Calculated properties

| Crystal | Symmetry | Method | Result |
|---|---|---|---|
| Rb3Ba2NpS6 | No. 12 | r²SCAN+rVV10 | mean Bader basin volume V_Bader of Rb 29.5 Å^3; mean Bader basin volume V_Bader of Ba 27.7 Å^3; mean Bader basin volume V_Bader of Np 18.5 Å^3; mean Bader basin volume V_Bader of S 35.9 Å^3 |
| SrMg2P2 | No. 164 | DFT (r2SCAN) | mean Bader basin volume V_Bader of Sr 19.4 Å^3; mean Bader basin volume V_Bader of Mg 6.6 Å^3; mean Bader basin volume V_Bader of P 41.8 Å^3 |
| LiCdZn2F8 | No. 12 | DFT (r2SCAN) | mean Bader basin volume V_Bader of Li 3.1 Å^3; mean Bader basin volume V_Bader of Cd 13.5 Å^3; mean Bader basin volume V_Bader of Zn 8.2 Å^3; mean Bader basin volume V_Bader of F 13.8 Å^3 |
| Pt7Ag4 | No. 8 | DFT (r2SCAN) | mean Bader basin volume V_Bader of Pt 16.7 Å^3; mean Bader basin volume V_Bader of Ag 14.5 Å^3 |
| CuAl5Te8 | No. 111 | r²SCAN+rVV10 | mean Bader basin volume V_Bader of Cu 17.0 Å^3; mean Bader basin volume V_Bader of Al 8.8 Å^3; mean Bader basin volume V_Bader of Te 45.1 Å^3 |
| Tl3LaY2Se6 | No. 12 | r²SCAN+rVV10 | mean Bader basin volume V_Bader of Tl 31.1 Å^3; mean Bader basin volume V_Bader of La 21.9 Å^3; mean Bader basin volume V_Bader of Y 15.4 Å^3; mean Bader basin volume V_Bader of Se 34.9 Å^3 |
| Sc2Co2Si | C2/c | DFT (r2SCAN) | mean Bader basin volume V_Bader of Sc 11.0 Å^3; mean Bader basin volume V_Bader of Co 17.4 Å^3; mean Bader basin volume V_Bader of Si 19.0 Å^3 |
| Ta4Rh3Pd9 | No. 187 | DFT (r2SCAN) | mean Bader basin volume V_Bader of Ta 12.9 Å^3; mean Bader basin volume V_Bader of Rh 15.7 Å^3; mean Bader basin volume V_Bader of Pd 15.8 Å^3 |
| Sr5Ca3MnFe7O24 | No. 8 | r²SCAN+U | mean Bader basin volume V_Bader of Sr 14.8 Å^3; mean Bader basin volume V_Bader of Ca 11.6 Å^3; mean Bader basin volume V_Bader of Mn 6.7 Å^3; mean Bader basin volume V_Bader of Fe 6.6 Å^3; mean Bader basin volume V_Bader of O 11.8 Å^3 |
| Sr2Ag3Zn5 | Ibam | DFT (r2SCAN) | mean Bader basin volume V_Bader of Sr 19.8 Å^3; mean Bader basin volume V_Bader of Ag 25.0 Å^3; mean Bader basin volume V_Bader of Zn 19.6 Å^3 |
| Ti3TeS8 | No. 166 | r²SCAN+rVV10 | mean Bader basin volume V_Bader of Ti 8.9 Å^3; mean Bader basin volume V_Bader of Te 17.1 Å^3; mean Bader basin volume V_Bader of S 26.4 Å^3 |
| UHSeI | No. 160 | r²SCAN+rVV10 | mean Bader basin volume V_Bader of U 19.2 Å^3; mean Bader basin volume V_Bader of H 6.5 Å^3; mean Bader basin volume V_Bader of Se 32.3 Å^3; mean Bader basin volume V_Bader of I 37.5 Å^3 |